First-principles data

[rev-vdW-DF2] cubic PdSbTe (space group P213, #198): net spin moment = 0.00 μ_B/atom
[r2SCAN with the gap of HSE06, with independent particles] orthorhombic Y2BaTe4 (space group Pnma, #62): highest principal refractive index n_max (λ → ∞) = 2.73, Wemple–DiDomenico oscillator energy = 4.3 eV
[r2SCAN+DMFT at 600 K] monoclinic TiSc5N6 (space group C2/m, #12) (remark: with mostly assumed scattering): κe(600 K) from paramagnetic DMFT = 30.6 W/(m K)
[phonons alone in r2SCAN, at 300 K] Ag2Cd (space group C2/c), spin-orbit: if heavy: phonon contribution to the electrical resistivity at room temperature at the r2SCAN level, with any spin-orbit coupling (SOC) correction included = 4.18 micro-ohm cm, electron λ_mfp (300 K, r2SCAN, any SOC correction applied) = 26.2 nm
[r2SCAN, with independent particles] orthorhombic YLiB (space group Cmcm, #63): optical constant k of the film at 365 nm = 1.67, film RI at 365 nm = 1.58
[r2SCAN meta-GGA] orthorhombic PdNi2 (space group Immm, #71), (110) surface: work function Φ = 4.77 eV
[r2SCAN meta-GGA] cubic SnTaTi2 (space group Fm-3m, #225): V/N = 17.8 Å³ per atom
[r2SCAN meta-GGA] orthorhombic MnK2Se2 (space group Ibam, #72): maximum on-site magnetic moment = 4.18 Bohr magnetons, magnetization = 0.00 T, energy advantage of parallel spin alignment over the best alternative arrangement = -159 meV per magnetic atom
[r2SCAN+rVV10] tetragonal BeZn3Te4 (space group I-42m, #121), temperature: 300: highest principal lattice thermal conductivity (LTC) at room temperature from an r2SCAN phonon BTE calculation = 16.18 W/(m K), isotropic average of the lattice thermal conductivity tensor at room temperature without isotopic disorder (phonon Boltzmann equation, r2SCAN meta-GGA) = 16.52 W/(m K), τ_4ph⁻¹/τ_tot⁻¹ for heat-carrying modes (r2SCAN-BTE, T = 300 K) = 14.0 %, Λ50 at room temperature (phonon BTE, r2SCAN) = 342.2 nm, κph,a (300 K, r2SCAN BTE) = 16.18 W/(m K), r2SCAN lattice thermal conductivity κL in the b direction at room temperature from the phonon Boltzmann equation = 16.18 W/(m K)
[r2SCAN meta-GGA] cubic TlLa3 (space group Pm-3m, #221) (remark: the magnetic order is undecided): maximum on-site magnetic moment = 0.23 Bohr magnetons, magnetization = 0.09 T, magnitude of the spin polarisation P at the Fermi energy = 17 %, energy advantage of parallel spin alignment over the best alternative arrangement = 3 meV per magnetic atom
[r2SCAN meta-GGA] Sc2MgN (space group P63/mmc), (10-10) surface: work function Φ = 3.31 eV
[r2SCAN+rVV10 with the gap of HSE06, with independent particles] orthorhombic GeAsSe (space group Pnna, #52): maximum principal index of refraction at λ = 1550 nm = 3.07
[Boltzmann equation in r2SCAN, with N's mass set to 56] hexagonal W5N6 (space group P63/mcm, #193), temperature: 300, grain: 20, mass of: N, mass: 56.0 (remark: without scattering by electrons; metallic, and in good metals electrons carry most of the heat; the lattice part leaves out scattering by electrons, so may be too high): Tr(κph)/3 at room temperature from the phonon Boltzmann equation at the r2SCAN level, with one atomic species assigned a different mass = 23.19 W/(m K), largest eigenvalue of κ_lat (r2SCAN, phonon BTE, T = 300 K, one element's mass altered) = 25.56 W/(m K), lowest directional κL at room temperature (r2SCAN, phonon BTE, mass of one element altered) = 18.45 W/(m K), ratio of maximum to minimum directional lattice thermal conductivity at room temperature from the Boltzmann transport equation with r2SCAN and an altered atomic mass for one element = 1.39, isotopically pure average lattice thermal conductivity at room temperature (r2SCAN, BTE, one element's mass changed) = 23.68 W/(m K), κph,a (300 K, r2SCAN BTE, modified mass for one atomic species) = 25.56 W/(m K)
[r2SCAN meta-GGA] cubic Cu7Ni (space group Fm-3m, #225): phonon-limited resistivity at room temperature along the most conductive direction (r2SCAN, with any spin-orbit correction) = 2.78 micro-ohm cm
[r2SCAN meta-GGA] orthorhombic AlZnON (space group Pca21, #29): net spin moment = 0.00 μ_B/atom
[Boltzmann equation in r2SCAN+U, with W's mass set to 98] orthorhombic WScO4 (space group Cmmm, #65), temperature: 300, mass of: W, mass: 98.0 (remark: without scattering by spins): average lattice thermal conductivity at room temperature (BTE, r2SCAN+U) with the atomic mass of one element changed = 22.06 W/(m K), κL along the highest-κL direction with one element's mass modified (BTE, r²SCAN+U, 300 K) = 31.82 W/(m K), κ_lat along the lowest-conductivity axis (T = 300 K, BTE, r²SCAN+U, mass of one atomic species changed) = 15.23 W/(m K), κL,max/κL,min at room temperature with the mass of one element modified (r²SCAN+U, BTE) = 2.09, directionally averaged lattice thermal conductivity of the isotopically pure crystal at room temperature from the Boltzmann transport equation using r²SCAN+U, with an altered atomic mass for one element = 22.13 W/(m K), κ_lat(300 K) along the a axis from the BTE with r2SCAN+U force constants and mass substitution on one element = 19.14 W/(m K)